{"compound": "orthorhombic K2CoH5", "space_group": "Immm, no. 71", "method": "r2SCAN meta-GGA", "ρ [g/cc]": 2.12, "E_coh per atom [eV atom⁻¹]": 2.39}
{"compound": "Y2Si2O(P2O7)3", "space_group": "R-3c", "method": "r2SCAN meta-GGA", "ρ [g/cc]": 2.74, "formation energy ΔE_cp relative to the most competing phases [meV/atom]": 13, "E_coh per atom [eV atom⁻¹]": 5.93}